Calculated properties

r2SCAN run on Pd7 Ti1 (No. 139), (100) face, film 5.8 angstroms in thickness finished: DOS near EF (about ±0.2 eV) = 0.848 states/eV per atom
r2SCAN run on Au1 Cu2 Pd2 (No. 12), (001) face, film 4.3 angstroms in thickness finished: DOS near EF (about ±0.2 eV) = 0.489 states/eV per atom
rev-vdW-DF2 run on Al4 Rh1 Ru3 (No. 123), (110) face, film 10.5 angstroms in thickness finished: DOS near EF (about ±0.2 eV) = 0.786 states/eV per atom
v2-sregTM run on Al1 Au1 (No. 62), (100) face, film 12.4 angstroms in thickness (remark: doubtful) finished: DOS near EF (about ±0.2 eV) = 0.367 states/eV per atom
r2SCAN run on Hf3RhCo2Al3, (10-10) film, about 12 Å thick (on the ordered crystal's own axes), with Nb for the outermost Hf finished: DOS near EF (about ±0.2 eV) = 0.748 states/eV per atom
vdW-DF-C09 run on SrAgAl2Si (Imm2), (010) surface, 8.8 Å film finished: DOS near EF (about ±0.2 eV) = 0.342 states/eV per atom
r2SCAN run on Ag1 Al5 Co4 (No. 123), (110) face, film 6.0 angstroms in thickness finished: DOS near EF (about ±0.2 eV) = 0.709 states/eV per atom
HSE06 run on Ca1 Ga2 Ru1 (No. 62), (001) face, film 8.8 angstroms in thickness finished: DOS near EF (about ±0.2 eV) = 0.439 states/eV per atom
PBEsol run on Ag4 Cu1 (No. 47), (110) face, film 9.1 angstroms in thickness (remark: doubtful) finished: DOS near EF (about ±0.2 eV) = 0.348 states/eV per atom
PBEsol run on MnFeB2 (Amm2), (010) surface, 8.7 Å film finished: DOS near EF (about ±0.2 eV) = 0.539 states/eV per atom, spin polarization ratio near the Fermi energy = -23.32 %, maximum spin magnetic moment on a single atom = 2.811 Bohr magnetons
PBEsol run on Au2 Pd1 Sn4 (No. 12), (010) face, film 6.3 angstroms in thickness finished: DOS near EF (about ±0.2 eV) = 0.473 states/eV per atom
PBEsol run on Ge2 Ir1 Mo2 Ni1 (No. 115), (001) face, film 18.9 angstroms in thickness finished: DOS near EF (about ±0.2 eV) = 0.966 states/eV per atom, spin polarization ratio near the Fermi energy = 4.58 %, maximum spin magnetic moment on a single atom = 0.685 Bohr magnetons